DFT results

- orthorhombic Sr3GaN3 (space group #62): DFT-r2SCAN formation energy per atom -0.7 eV per atom
- C14H12O6S3 (space group C2/c): r2SCAN+SOC magnitude of the valence-band spin splitting 0.00 meV, spin-splitting parameter α of the valence band 0.00 eV Å, conduction-band spin splitting 0.00 meV, spin-splitting coefficient α for conduction electrons 0.00 eV Å
- orthorhombic TiTa6Nb5 (space group #71): DFT-r2SCAN volume 18 A^3/atom
- GdYCu2O4 (space group P-3m1): DFT-r2SCAN net magnetic moment μ 0.0 Bohr magnetons per atom